Rb3AuBr2 (I4/mmm) | GGA-PBEsol | bulk elastic modulus: 13 GPa
Nb2BP (P63/mmc) | HISS | bulk elastic modulus: 237 GPa
InGaAl2Sb3As (Cm, no. 8) | GGA-PBEsol | bulk elastic modulus: 54 GPa
ordered ScP0.8As0.2 (Immm, no. 71) | GGA-PBEsol | bulk elastic modulus: 102 GPa
Sr2Ca3Bi2O2 (P-4m2) | GGA-PBEsol | bulk elastic modulus: 50 GPa
ordered Ga0.4Al0.6As (Cm, no. 8) | SevenNet-0 (machine-learned potential) | bulk elastic modulus: 64 GPa
TiTaWPt (P4mm, no. 99) | GGA-PBEsol | bulk elastic modulus: 233 GPa
CaMgAl (Imma, no. 74) | HISS | bulk elastic modulus: 41 GPa
MnCr2Se4 (P-1, no. 2) | GGA-PBEsol | bulk elastic modulus: 57 GPa
ordered MgSe0.2Te0.8 (I-4m2, no. 119) | PBEsol+D3(BJ) | bulk elastic modulus: 42 GPa
Y2RhNi (P4/mmm, no. 123) | PET-OMat-S (machine-learned potential) | bulk elastic modulus: 92 GPa
Mo2GaC (R3m) | GGA-PBEsol | bulk elastic modulus: 214 GPa
Hf2MoSi6 (C222, no. 21) | GGA-PBEsol | bulk elastic modulus: 167 GPa
CsBrCl2 (R-3m) | PET-MAD-S 1.6 (machine-learned potential) | bulk elastic modulus: 12 GPa
Zn6TiO8 (Fm-3m, no. 225) | optPBE-vdW | bulk elastic modulus: 141 GPa
Mg2ZnHg3Se3Te3 (Cm, no. 8) | GGA-PBEsol | bulk elastic modulus: 44 GPa